Compound	System	Functional	Remark	Thermodynamic threshold energy at 0 K [eV]
gas-phase dissociative electron attachment e⁻ + Si2H5(NiPr2) → SiH3SiH2N(CH(CH3)2)CHCH3⁻ (rearranged) + CH3	parent molecule: (diisopropylamino)disilane	CCSD(T)//ωB97X-D3(BJ)	not checked against measurements	2.13
gas-phase dissociative ionization e⁻ + SnH3Ph → SnH3⁺ + Ph + 2 e⁻	-	r2SCAN-D4//ωB97X-D3(BJ)	not checked against measurements	10.75
OH⁻ formation from BCl(OH)2 by gas-phase DEA with loss of neutral BCl(OH)	-	r2SCAN-D4//ωB97X-D3(BJ)	not checked against measurements	4.42
dissociative ionization of gaseous CClI into CI + Cl⁺ + 2 e⁻ by electron impact	-	ωB97M-V//ωB97X-D3(BJ)	-	16.45
gas-phase dissociative ionization e⁻ + SbPhCl2 → SbPhCl⁺ + Cl + 2 e⁻	-	ωB97M-V//ωB97X-D3(BJ)	not checked against measurements	10.81
gas-phase dissociative ionization e⁻ + Ru(acac)2(CO)2 → Ru(acac)2(CO)⁺ + CO + 2 e⁻	acac: acetylacetonato	r2SCAN-D4//ωB97X-D3(BJ)	not checked against measurements	8.63
the gas-phase dissociative ionization e⁻ + AlH3(thf) → AlH3 + THF⁺ + 2 e⁻	thf: tetrahydrofuran	ωB97M-V//ωB97X-D3(BJ)	not checked against measurements	10.28
loss of Br⁻ from SiHClBr on gas-phase electron attachment to leave neutral SiHCl	-	B2GP-PLYP-D3(BJ)//ωB97X-D3(BJ)	not checked against measurements	-0.54
gas-phase dissociative electron attachment e⁻ + GaMe3(PH3) → GaMe2(PH3)⁻ + CH3	-	PBE0-D3(BJ)//ωB97X-D3(BJ)	not checked against measurements	2.40
electron-impact fragmentation of W(CO)5(PH3) gas into the anion W(CO)4(PH3)⁻ and the cation CO⁺	-	B2GP-PLYP-D3(BJ)//ωB97X-D3(BJ)	not checked against measurements	14.37
gas-phase dissociative ionization e⁻ + Bi(OtBu) → Bi⁺ + OtBu + 2 e⁻	-	PBE0-D3(BJ)//ωB97X-D3(BJ)	not checked against measurements; an atom's spin-orbit lowering may be too small	9.60
dissociative ionization of gaseous SiClBr3 into SiClBr2 + Br⁺ + 2 e⁻ by electron impact	-	B2GP-PLYP-D3(BJ)//ωB97X-D3(BJ)	not checked against measurements	15.43
the gas-phase dissociative ionization e⁻ + TaCl4(NHtBu) → TaCl4 + NHtBu⁺ (rearranged) + 2 e⁻	-	r2SCAN-D4//ωB97X-D3(BJ)	not checked against measurements	8.40
gas-phase dissociative ionization e⁻ + GeH(vinyl) → Ge(vinyl) + H⁺ + 2 e⁻	-	CCSD(T)//ωB97X-D3(BJ)	not checked against measurements	16.56
the gas-phase dissociative electron attachment e⁻ + GeI → Ge⁻ + I	-	r2SCAN-D4//ωB97X-D3(BJ)	not checked against measurements	1.59
breakup of a free Co(O2CH) molecule into atomic cobalt and O2CH⁻ on electron capture	-	PBE0-D3(BJ)//ωB97X-D3(BJ)	not checked against measurements	0.41
gas-phase DEA reaction CH2FI + e⁻ → CH2F⁻ + I	-	r2SCAN-D4//ωB97X-D3(BJ)	not checked against measurements	2.16
loss of Br⁻ from SiHBr2 on gas-phase electron attachment to leave neutral SiHBr	-	B2GP-PLYP-D3(BJ)//ωB97X-D3(BJ)	not checked against measurements	-0.55
gas-phase dissociative ionization e⁻ + SeHMe → SeMe⁺ + H + 2 e⁻	-	ωB97M-V//ωB97X-D3(BJ)	not checked against measurements	11.97
gas-phase dissociative electron attachment e⁻ + RhCp(thf) → Rh(thf) + Cp⁻	thf: tetrahydrofuran	B2GP-PLYP-D3(BJ)//ωB97X-D3(BJ)	not checked against measurements; a ground state's spin is unsure	1.71
the gas-phase dissociative ionization e⁻ + GeCl2(OtBu) → GeCl2⁺ + OtBu + 2 e⁻	-	B2GP-PLYP-D3(BJ)//ωB97X-D3(BJ)	not checked against measurements	11.97
electron-impact fragmentation of SiF3 gas into the cation SiF2⁺ and the atomic anion F⁻	-	CCSD(T)//ωB97X-D3(BJ)	not checked against measurements	11.92
gas-phase DEA reaction GeH2I + e⁻ → GeH2⁻ + I	-	B2GP-PLYP-D3(BJ)//ωB97X-D3(BJ)	not checked against measurements	0.87
the gas-phase dissociative electron attachment e⁻ + SnCl3(NCO) → SnCl3⁻ + NCO	-	ωB97M-V//ωB97X-D3(BJ)	not checked against measurements	-0.62